Computed values

With r²SCAN, we obtain for the (10-12) facet of hexagonal SrCuSi (P63/mmc) a work function φ of 3.45 eV.
Calculations on Na2In2SnO6 (C2/m) with r2SCAN+rVV10 yield a ρ_calc of 5.59 g/cm3, an E_compound − E_competing phases of 48 meV/atom and a cohesive energy Ec of 4.46 eV/atom.
With r²SCAN, we obtain for SmPd2Pb (Fm-3m) a ρ_calc of 11.45 g/cm3, an E_compound − E_competing phases of 28 meV/atom and a density of states at the Fermi level of 0.57 per eV per atom.
Calculations on orthorhombic ordered Sn0.5Si0.5O2 (Cmcm) with HSE06 yield a calculated min. direct gap of 3.95 eV.
Calculations on trigonal Al3BPN3 (P3m1) with HSE06 yield a calculated min. direct gap of 2.45 eV.
With our DFT code (PBE) with saddles, we obtain for 0.11% Zr-doped Cu with 200 nm grains and Σ5(310) GBs a solute concentration in the bulk of the grains of 0.053 at%, an energy of the segregated relative to the unsegregated state of -1.63 eV and a log₁₀(tf/h) of 6.40.
Calculations on cubic LaNi4Pb (F-43m) with r2SCAN+rVV10 yield a ρ_calc of 10.38 g/cm3, an E_compound − E_competing phases of 138 meV/atom, a cohesive energy Ec of 4.64 eV/atom and a density of states at the Fermi level of 0.84 per eV per atom.
Calculations on the (001) facet of monoclinic Pt2AuGa (P2/m) with r²SCAN yield a surface formation energy of 1.04 J/m2.
With r2SCAN+rVV10, we obtain for LuPtSn (F-43m) a formation energy of -1.12 eV/atom.
Calculations on Al23O27N5 (R3m) with HSE06 yield a calculated min. direct gap of 5.79 eV. Experimentally, Al23O27N5 (spinel, Fd-3m) has a band gap of 6.2 eV.
With PBE, we obtain for MgHg (Pm-3m) a formation energy of -0.23 eV/atom. Measurements on it find a formation enthalpy of -56.3 kJ/mol for MgHg (298 K, Knudsen effusion mass spectrometry).
Calculations on trigonal PbYBiO6 (P312) with r²SCAN yield a calculated min. direct gap of 1.92 eV.
Calculations on cubic Y2IrSn (Fm-3m) with r2SCAN+rVV10 yield a formation energy of -0.67 eV/atom.
With HSE06, we obtain for cubic ZrRhAs (F-43m) a calculated Eg of 1.74 eV.
Calculations on the (001) facet of tetragonal Ni3Pt2Be2 (I4/mmm) (no spin) with PBE yield a work function φ of 5.63 eV.
Calculations on gallium-doped GeO2 containing 35 mol% SnO2, with a dopant concentration of 10^15 cm⁻³, after growth in 10^−1 bar of hydrogen at 800 °C and anion share 1 followed by annealing at 750 °C with VASP (PBEsol) (remark: hydrogen from H2 or its compound with the anion, whichever gives it the lower chemical potential; an upper limit) yield a log10 of the compensating charge density in e/cm³ of 12.